First-principles data

When the (170) surface of ZrNiAl2 (space group Cmcm) (no spin) is calculated with r²SCAN+rVV10, the specific surface energy is 2.25 J/m^2.
We ran r²SCAN+rVV10 on an ordered In0.875Al0.125P(3 1 1) slab (space group F-43m, no. 216) and found that its specific surface energy is 1.07 J/m^2.
When a delta-germanium disulfide(1 1 2) slab is calculated with r²SCAN+rVV10, the specific surface energy is 0.51 J/m^2.
We ran r²SCAN+rVV10 on the (0001) surface of KAu11Ga20 (space group P-3m1) and found that its specific surface energy is 0.56 J/m^2.
We ran r²SCAN+rVV10 on a Ga2In2ZnAs4Te(11-26) slab (space group R3m, no. 160) and found that its specific surface energy is 0.84 J/m^2.
When a SnRhRu3Sc3(01-12) slab (space group R-3m, no. 166) is calculated with r2SCAN, the specific surface energy is 2.23 J/m^2.
When a Zn2GeSiAs4(1 0 1) slab (space group P222_1, no. 17) is calculated with r2SCAN, the specific surface energy is 0.74 J/m^2.
When a Ti2ScB6(10-11) slab (space group P6/mmm, no. 191) is calculated with r2SCAN, the specific surface energy is 3.55 J/m^2.
We ran r2SCAN on a (1 1 0) slab of Bi2Ir2O7 (bismuth iridate) (space group Fd-3m, no. 227) and found that its specific surface energy is 1.31 J/m^2.
When a CuNaCs3SiAs3(10-10) slab (space group P-6, no. 174) is calculated with r²SCAN+rVV10, the specific surface energy is 0.34 J/m^2.
When the (01-12) surface of Cu3Au3Ta2Te8 (space group R3m) is calculated with r2SCAN, the specific surface energy is 0.36 J/m^2.
We ran r2SCAN on a HgScHo(1 0 0) slab (space group Pnma, no. 62) and found that its specific surface energy is 1.31 J/m^2.
We ran r2SCAN on a Ba2C3(3 1 0) slab (space group I-43d, no. 220) and found that its specific surface energy is 0.54 J/m^2.
When a NiWB2(1 1 2) slab (space group Pnma, no. 62) (spin-paired calculation) is calculated with r2SCAN, the specific surface energy is 2.76 J/m^2.
We ran r²SCAN+rVV10 on a GeSiS3(1 0 0) slab (space group P2_1/c, no. 14) and found that its specific surface energy is 0.14 J/m^2.
We ran r2SCAN on a BeOsGe(0 0 1) slab (space group Fdd2, no. 43) (remark: may be polar) and found that its specific surface energy is 2.13 J/m^2.
When a r-boron nitride(01-18) slab (space group R3m, no. 160) is calculated with r²SCAN+rVV10 (remark: may be polar), the specific surface energy is 3.23 J/m^2.
When the (11-20) surface of α-AlF3 (space group R-3c) is calculated with r2SCAN, the specific surface energy is 1.12 J/m^2.
We ran r2SCAN on the (11-20) surface of Be10O7N2 (space group R3m) and found that its specific surface energy is 1.59 J/m^2.
When the (110) surface of BPH4 (space group P212121) is calculated with r²SCAN+rVV10, the specific surface energy is 0.10 J/m^2.
We ran r²SCAN+rVV10 on a VNaCl6(2 0 -1) slab (space group C2/c, no. 15) (remark: perhaps lowered by a distortion) and found that its specific surface energy is 0.23 J/m^2.
When a ZnFe(0 0 1) slab (space group P4/mmm, no. 123) is calculated with r2SCAN, the specific surface energy is 1.96 J/m^2.
When an YSbO4(0 1 0) slab (space group P-1, no. 2) is calculated with r2SCAN, the specific surface energy is 1.43 J/m^2.
When a Fe4CoTe4(1 1 1) slab (space group Pmm2, no. 25) is calculated with r2SCAN (remark: may be polar), the specific surface energy is 0.45 J/m^2.
We ran r²SCAN+rVV10 on a Cs2GeTe3(3 1 -2) slab (space group C2/m, no. 12) and found that its specific surface energy is 0.24 J/m^2.
When an IrSrO3(1 1 0) slab (space group Cmcm, no. 63) is calculated with r2SCAN, the specific surface energy is 1.42 J/m^2.
When a Ge3Te4S2(0 1 1) slab (space group Fdd2, no. 43) is calculated with r2SCAN, the specific surface energy is 0.19 J/m^2.
When a CuCaP(10-12) slab (space group P6_3/mmc, no. 194) is calculated with r²SCAN+rVV10, the specific surface energy is 1.17 J/m^2.
We ran PBEsol on a TiAlCaN3(1 1 0) slab (space group Cc, no. 9) (remark: may be polar) and found that its specific surface energy is 1.60 J/m^2.
We ran r2SCAN on a Fe2MgAs2(1 0 2) slab (space group P-4m2, no. 115) (remark: may be polar) and found that its specific surface energy is 0.71 J/m^2.
We ran r2SCAN on a Zr8Pb16Ba9O25Se2S14(0 0 1) slab (space group I4/mmm, no. 139) and found that its specific surface energy is 0.22 J/m^2.
We ran r2SCAN on a Ta2Sc5B12(1 1 2) slab (space group Immm, no. 71) and found that its specific surface energy is 2.82 J/m^2.